| compound | symmetry | theory | remark | energy relative to the Cmmm structure [meV/atom] |
|---|---|---|---|---|
| NbW | Cmme, #67 | HSEsol | doubtful: it includes the strain energy of another functional's geometry | 7.45 |
| B2 W₀.₅Mo₀.₅ | Pm3̄m, #221 | RPA@r2SCAN | - | 1.08 |
| VW | Pm-3m | RPA@r2SCAN | - | 19.33 |